Calculated properties

* ZB GaAs, pair made of an As vacancy and Sn at the Ga position, charge 0, atom: As with 3 Ga at 2.43 to 2.45 Å and 1 Sn at 2.68 Å, 2.7 Å from the defect: r²SCAN ΔSCF (remark: such values missed their lab check; one k-point can split like atoms by about 0.3 eV) change in arsenic 3d binding energy from its perfect-crystal value -0.18 eV, initial-state component of the arsenic 3d XPS chemical shift, referenced to the defect-free host -0.10 eV, final-state term of the As 3d CLS (referenced to the defect-free bulk) -0.08 eV
* diamond-cubic Ge [Fd-3m], As on Ge's site next to Sb on Ge's site, at the measured lattice, charge 0, atom: As with 5 Ge at 2.43 to 3.14 Å, part of the defect: r²SCAN ΔSCF (remark: such values missed their lab check; one k-point can split like atoms by about 0.3 eV) As 3d core-level binding energy shift relative to substitutional As on the Ge site in charge state +1 -1.24 eV, initial-state component of the As 3d XPS chemical shift, referenced to arsenic substituting for germanium in the +1 charge state -1.17 eV, core-hole screening contribution to the As 3d binding-energy shift with respect to substitutional As_Ge with charge +1 -0.07 eV
* zinc-blende AlAs [F-43m, No. 216], pair made of O at the As position and O at the As position, charge +2, atom: As with 4 Al at 2.45 to 2.58 Å, 3.8 Å from the defect: r²SCAN ΔSCF (remark: such values missed their lab check; one k-point can split like atoms by about 0.3 eV) change in arsenic 3d binding energy from its perfect-crystal value 0.64 eV, initial-state component of the arsenic 3d XPS chemical shift, referenced to the defect-free host 0.69 eV, final-state term of the As 3d CLS (referenced to the defect-free bulk) -0.05 eV
* CuAu-type In0.5Ga0.5As, pair made of an interstitial H atom and Be at the Ga position, In and Ga in alternate (001) planes (the real alloy is mostly random), charge 0, atom: As with 1 Be at 2.22 Å, 1 Ga at 2.46 Å and 2 In at 2.62 Å, 2.2 Å from the defect: PBEsol ΔSCF on r²SCAN geometries (remark: such values missed their lab check; one k-point can split like atoms by about 0.3 eV) change in arsenic 3d binding energy from its perfect-crystal value -0.12 eV
* cubic BAs [F-43m], Si on B's site next to a vacancy of B, charge -2, atom: As with 2 B at 2.08 Å and 1 Si at 2.26 Å, 1.8 Å from the defect: r²SCAN ΔSCF (remark: such values missed their lab check; one k-point can split like atoms by about 0.3 eV) change in arsenic 3d binding energy from its perfect-crystal value -1.79 eV, initial-state component of the arsenic 3d XPS chemical shift, referenced to the defect-free host -1.71 eV, final-state term of the As 3d CLS (referenced to the defect-free bulk) -0.08 eV
* Al2O3 on cation-terminated In0.5Ga0.5As(001), As atom (bonded to 1 Si at 2.41 Å, 1 Ga at 2.61 Å and 2 In at 2.67 to 2.73 Å; bonded to the added Si; 1.9 Å into the In0.5Ga0.5As from the interface) at a Ga dangling bond (backed by two As and one O) with Si in place of the Ga (charge +2; 0.9 Å into the In0.5Ga0.5As from the interface) in a stack: PBEsol ΔSCF on HSE06 geometries (remark: atoms' shifts narrowly missed their lab check; one small model of the interface; the alloy is an ordered stand-in; includes a wider rearrangement of the stack; the defect has rebonded away from its first site) As 3d XPS chemical shift relative to the average binding energy inside defect-free In0.5Ga0.5As 0.88 eV, initial-state term of the As 3d XPS chemical shift, measured from the mean peak position within the In0.5Ga0.5As layer of the defect-free model 0.97 eV, screening contribution to the As 3d core-level shift, referenced to the average inside the In0.5Ga0.5As without the defect -0.09 eV